Calculated properties

formula	space group	case	functional	remark	ionization energy [eV]
Br6 Cs2 Ge1	Fm3̄m	(110)-oriented surface, 15.1 Å film	BLYP+D3(BJ)	-	5.9
Cs2 Sb1 Tl1	Imm2	(100)-oriented surface, 9.2 Å film	TASK	-	1.4
silicon disulfide	Pna2₁	(110)-oriented surface, 13.9 Å film	DFT-PBEsol	-	6.2
Br1 H1 I1 Y1	R3m	isolated sheet, 2 layers	r²SCAN+D3(BJ)	doubtful	6.6